[DFT (LDA)] ferroelectric orthorhombic phase of ZrO2 with 12.5% Ce on cation sites, the dopants in a cluster of adjacent sites, unstrained Zr28Ce4O64 supercell: mean static permittivity (at fixed strain) = 28.1, static permittivity along the long axis a (at fixed strain) = 23.4, static permittivity along b (at fixed strain) = 29.1, static permittivity along the polar axis c (at fixed strain) = 31.7
[PBEsol ΔSCF on r2SCAN+rVV10 geometries] bare Mo(110), Cl atom (in Cl2Mo; bonded to Mo, and to Mo of the surface) of the adsorbed product of the step MoCl3* → MoCl2* + Cl* (earlier: MoCl5 dissociates at its bond to Cl, then the fragment gives Cl to the face), coverage 0.89 per nm² (remark: not checked against measurements; the product may have lower forms): core-level Cl 2p3/2 binding-energy shift (relative to Cl bonded to H in gaseous HCl, after adding the adsorbate-free surface's work function) = -3.75 eV
[detailed balance with unit sticking on optB88-vdW//rev-vdW-DF2] HCN adsorbed on Si-terminated MnP-type RhSi(011) (axes b < a < c) (remark: the same calculation in rev-vdW-DF2 missed its lab check on binding energies): log10 of the desorption rate constant in s⁻¹ (200 °C) = 6.7, log10 of the desorption rate constant in s⁻¹ (300 °C) = 8.4, log10 of the desorption rate constant in s⁻¹ (400 °C) = 9.6
[DFT (r2SCAN)] amorphous InGaZnO4 (cooled at 270 K/ps), O atom (bonded to 2 In and 1 Ga; to 2 In, 1 Ga and 1 Zn without the defect; 3.24 Å from the defect) at an O vacancy (charge +2; the missing O was bonded to 1 In and 3 Zn; nearest metals Zn at 1.9 Å, Zn at 2.1 Å, In at 2.6 Å, Zn at 2.9 Å and Ga at 3.3 Å) (remark: such values missed their lab check; a learned potential made the glass; includes a lasting rearrangement of the glass): quadrupole coupling C_Q of ¹⁷O = 2.91 MHz, field-gradient asymmetry η = 0.44
[transition-state theory on optB88-vdW//r2SCAN+rVV10 (no better than guessing on published processes)] bare W(110) versus amorphous Si3N4 with 4.3 NH2 and 4.3 NH per nm², initial uptake of WCl5 after the inhibitor acetylacetone (enol) (100 Pa; a layer with a one-molecule gap in each cell wherever it stays), precursor at 10 Pa (remark: r2SCAN+rVV10 missed its lab check on sticking probabilities; first steps on ideal surfaces, not a film's selectivity; one patch of a glass that a learned potential made; the limits are for a further step that takes 1 s or no time; the slab has a lower form; this approach missed its lab check on selectivity; uptake on W(110) may be too high): lower limit of log10 of the uptake rate on W(110) over that on Si3N4 (250 °C) = 0.0, upper limit of log10 of the uptake rate on W(110) over that on Si3N4 (250 °C) = 7.6
[ωB97X-D3(BJ)] gaseous AsI⁻, doublet, anion of: arsenic monoiodide: Hirshfeld charge on the As atom = -0.61 e, Hirshfeld charge on the I atom = -0.39 e, Hirshfeld spin population on the As atom = 0.91, Hirshfeld spin population on the I atom = 0.09
[HSE06 ΔSCF on r2SCAN+rVV10 geometries] clean GaN(10-10) surface, C atom (in C2H3O2; bonded to 3 H and C) of reacted acetic acid (split into C2H3O2 (on Ga) and H (on N)), at a coverage of 1.01/nm² (remark: not checked against measurements; other products may be lower): core-level C 1s binding-energy shift (relative to C bonded to 3 H and C in gaseous AcOH) = -0.92 eV
[optB88-vdW//rev-vdW-DF2] RuCl2 on Al-terminated RuAl(100) (remark: the same calculation in rev-vdW-DF2 missed its lab check): formation energy (against Ru(s), HCl(g) and H2(g)) = -2.11 eV
[DFT (r2SCAN)] NaCl (space group Fm-3m), cleavage on the (100) plane, cut between atomic planes 2.80 Å apart, with Na and Cl outermost on both sides: density of broken bonds = 12.8 per nm², longitudinal elastic stiffness along the plane's normal = 60 GPa
[HSE06 (partly with r2SCAN force constants) + T-matrix and Boltzmann transport] monoclinic ZrO2, B-for-Zr substitution (BZr), charge -1, B relaxed off the site, like an interstitial beside a vacancy, no free-carrier scattering, 1e20 defects/cm³, axes a < b < c (remark: the same calculation in r2SCAN missed its lab check on dopants that give free carriers; the defect's scattering is probably a little low; the host's anharmonic force constants fit less well than usual): lattice thermal conductivity at 300 K (along a) = 8.60 W/(m K), lattice thermal conductivity at 300 K (along b) = 10.2 W/(m K), lattice thermal conductivity at 300 K (perpendicular to a and b) = 7.67 W/(m K)
[HSE06 on r2SCAN geometries] amorphous In-Zn-O with In:Zn = 1:1, O atom (bonded to 2 In and 2 Zn at 1.95 to 2.21 Å), non-defective cell, melt-quench realization 1 (remark: such values missed their lab check; a learned potential made the glass): quadrupole coupling C_Q of ¹⁷O = 1.39 MHz
[r2SCAN+rVV10] initially bare C-type (bixbyite) In2O3(111) after HF adsorption to a surface coverage of 10.1 per square nanometer, lateral cell area of 1.78 nm² (remark: a rebuilt layer, which a real surface needn't reach): highest occupied level of the slab's upper half (relative to vacuum) = -7.61 eV, lowest unoccupied level of the slab's upper half (relative to vacuum) = -4.09 eV
[rev-vdW-DF2] inward diffusive transport of B at the mixed Al–Sc termination of Al3Sc(111), boron at 1.1 atoms per nm², moving from its lowest energy minimum at depths up to 2.15 Å to its lowest at depths of 2.15 to 4.3 Å (remark: not checked against measurements; a host atom moved far off its site): overall barrier (without zero-point energy) = 1.80 eV, zero-point correction to the barrier = 0.01 eV, rate prefactor (300 °C) = 3.4e+12 s⁻¹
[r2SCAN+rVV10] hydrogenated amorphous silicon carbon nitride (SiCN:H) with 39 at.% H (model composition Si36N22C28H54), reaction Si-CH3 + HBr → Si-Br + CH4 of one molecule with one Si-CH3 bond, at one 1.87 Å bond picked for a low product, with the attacked Si bonded to 2 N and 2 C, and the leaving C to 3 H and 1 Si at angles of 110°, 111° and 113° to the bond, before the molecule comes (remark: the glass is a bond-switching model): Bader charge of the attacked Si = 2.95 e, Bader charge of the leaving C = -0.74 e
[ωB97M-V//ωB97X-D3(BJ)] gaseous TiO(OH)2, name: dihydroxooxotitanium: change in the cation's energy on relaxing from the neutral's geometry = -1.30 eV, change in the anion's energy on relaxing from the neutral's geometry = -0.27 eV
[r2SCAN+rVV10] initially bare Pt(111), after adsorbing 1.2 Cl per nm², 0.80 nm² cell (remark: from a provisional projection; r2SCAN+rVV10's magnetism here may be an artefact): mean Cl-Pt ICOHP (added Cl bonded to 3 Pt, in an fcc hollow) = -1.69 eV, mean Cl-Pt bond order ICOBI (added Cl bonded to 3 Pt, in an fcc hollow) = 0.24
[optB88-vdW//PBE0-D3(BJ)] gas-phase reaction AlH2(CH2CHCH2) → AlH + CH3CHCH2 (remark: the same calculation in ωB97M-V missed its lab check): reaction enthalpy at 298 K = 132.7 kJ/mol
[optB88-vdW//rev-vdW-DF2] Ru(CH2CHCHCH2)(CO)3* dissociation into Ru(CO)3* and CH2CHCHCH2* on Ru(0001) (remark: this method puts whole depositions too far uphill): reaction energy (each species adsorbed separately) = -0.05 eV
[hybrid DFT (HSE06)] diamond cubic Si (space group Fd-3m), Cu on Si's site, in its lowest form at each charge: lowest principal value of the elastic dipole (positive if it expands the crystal) (charge -2, Fermi level at the valence band top) = -6.4 eV, middle principal value of the elastic dipole (positive if it expands the crystal) (charge -2, Fermi level at the valence band top) = 0.3 eV, highest principal value of the elastic dipole (positive if it expands the crystal) (charge -2, Fermi level at the valence band top) = 0.3 eV
[transition-state theory on HSE06-D3(BJ)//r2SCAN+rVV10] OH-terminated amorphous Al2O3 (7.2 OH nm⁻²), reaction [C6H13S]* + MoO2Cl2 → Cl* + [C6H13S]MoO2Cl at a full inhibitor layer of hexanethiol (bound by HexSH + OH* → C6H13S* + H2O; 4.5 per nm²), 10 Pa gas pressure, 1.11 nm² cell (remark: not checked against measurements; from a constrained structure, not a true saddle; one patch of a glass that a learned potential made; the slab has a lower form; with estimated vibrations): Arrhenius activation energy of the reaction from the adsorbed state (400 °C) = 0.50 eV, log10 of the rate constant of the reaction from the adsorbed state in s⁻¹ (400 °C) = 9.5, log10 of the reverse rate constant in s⁻¹ (400 °C) = 10.8, log10 of the reaction probability per collision (400 °C) = -3.3
[r2SCAN-D4//ωB97X-D3(BJ)] the gas-phase dissociative ionization e⁻ + Ir(OH) → Ir + OH⁺ + 2 e⁻ (remark: not checked against measurements): thermochemical threshold energy at 0 K = 16.49 eV
[DFT (r2SCAN)] tetragonal Mo2N (space group I41/amd), W at an interstitial site (W_i) (remark: not checked against measurements; the host's order may not be its lowest; the perfect host can distort, which makes this less sure; a lower, rearranged form of the interstitial may be missing; it pushes an atom of Mo off its site): solution energy (against bulk W) = 6.97 eV
[TASK on r2SCAN geometries] P-4m2 Si3Ge with 7.5×10²⁰ Al atoms/cm³ occupying 6.25% of the Ge positions, ordered alloy phase, periodic dopants in the neutral charge state, undoped r2SCAN lattice vectors, spin-orbit effects omitted (remark: the same calculation in HSE06 missed its lab check): computed change in the band gap on doping (between the host-like band edges) = -0.026 eV
[r2SCAN+rVV10] ferroelectric Pca2_1 HfO2(001) film sandwiched between Ru(0001) electrodes under short-circuit conditions, 8 cation planes thick, hcp Ru strained to fit the film, abrupt single-domain model, polarization counted from cubic fluorite, planes counted from the interface that the polarization points away from (remark: not checked against measurements; the electrode is strained by up to 6.4%): out-of-plane polar cation-anion offset in cation plane 2 = 0.29 Å, out-of-plane polar cation-anion offset in cation plane 3 = 0.30 Å, out-of-plane polar cation-anion offset in cation plane 4 = 0.31 Å, out-of-plane polar cation-anion offset in cation plane 5 = 0.31 Å, out-of-plane polar cation-anion offset in cation plane 6 = 0.31 Å, out-of-plane polar cation-anion offset in cation plane 7 = 0.33 Å
[scalar-relativistic r2SCAN] single gas-phase pair of neutral C and Ge atoms, lowest-energy electronic state found: energy of the next electron configuration found above the lowest (1.3 Å apart) = 0.84 eV, energy of the next electron configuration found above the lowest (1.4 Å apart) = 0.14 eV, energy of the next electron configuration found above the lowest (1.5 Å apart) = 0.42 eV
[HSE06 (partly with r2SCAN force constants) + T-matrix and Boltzmann transport] 3C-SiC (space group F-43m), Ta on C's site, charge +1, Ta relaxed off the site, no free-carrier scattering (remark: the same calculation in r2SCAN missed its lab check on dopants that give free carriers; the defect's scattering is probably a little low; may not be converged in the phonon mesh; from a small supercell, whose images affect the defect strongly): lattice thermal conductivity at 300 K (1e17 defects/cm³) = 533 W/(m K), lattice thermal conductivity at 300 K (1e18 defects/cm³) = 489 W/(m K), lattice thermal conductivity at 300 K (1e19 defects/cm³) = 339 W/(m K), lattice thermal conductivity at 300 K (1e20 defects/cm³) = 129 W/(m K)
[hybrid DFT (HSE06)] diamond (C), O-vacancy complex (OC–VC), charge -1, spin 3/2, about Cs symmetry, nucleus: C with 4 C at 1.54 to 1.55 Å, 6.1 Å from the atom with the most spin, mean of 2 alike (remark: the ground state is unsure): isotropic ¹³C hyperfine coupling a = 10.4 MHz, axial ¹³C hyperfine coupling b (A∥ = a + 2b) = 1.36 MHz, net spin on the atom (in its Voronoi cell) = 0.031 electrons, net s spin on the atom (in its PAW sphere) = 0.005 electrons, net p spin on the atom (in its PAW sphere) = 0.019 electrons
[scalar-relativistic MP2] single gas-phase pair of neutral Na and Rh atoms, lowest state found, classical two-body scattering using the repulsive portion of V(R), COM collision energy (remark: not checked against measurements; less sure, as one determinant describes the pair poorly): momentum-transfer cross section (at 1000 eV) = 0.983 Å², momentum-transfer cross section (at 3000 eV) = 0.466 Å²
[ωB97M-V//ωB97X-D3(BJ)] the gas-phase dissociative ionization e⁻ + C7F8 → C6F5⁺ + CF3 + 2 e⁻, parent molecule: octafluorotoluene (remark: a ground state's spin is unsure; spin-contaminated): thermochemical threshold energy at 0 K = 14.33 eV
[ωB97M-V//ωB97X-D3(BJ)] the gas-phase dissociative ionization e⁻ + ReO2Cl2 → ReO2Cl⁺ + Cl + 2 e⁻ (remark: not checked against measurements): thermochemical threshold energy at 0 K = 13.07 eV
[transition-state theory on HSE06-D3(BJ)//r2SCAN+rVV10] methyl-terminated amorphous SiO2 with residual OH (2.8 Si-CH3 and 1.4 OH per nm²), a model of SiOCH, (2,4-dimethylpentadienyl)(ethylcyclopentadienyl)ruthenium adsorbed on a full inhibitor layer of (dimethylamino)trimethylsilane (bound by SiMe3(NMe2) + H* → SiC3H9* + C2H7N; 0.7 per nm²), lateral cell area: 1.45 nm² (remark: not checked against measurements; one patch of a glass that a learned potential made; the slab may have a lower form; with estimated vibrations): log10 of the rate constant of molecular desorption in s⁻¹ (150 °C) = 11.0, log10 of the rate constant of molecular desorption in s⁻¹ (250 °C) = 12.5
[RPBE-D3//r2SCAN+rVV10] H2O on the clean SrO-terminated tetragonal SrTiO3(001) surface, coverage 0.83 per nm², reacted: split into OH (on Sr) and H (on O), 1 O-H bond opened (remark: the real surface's reconstruction is left out; other products may be lower): reactive adsorption energy from the gas (negative if exothermic) = -1.42 eV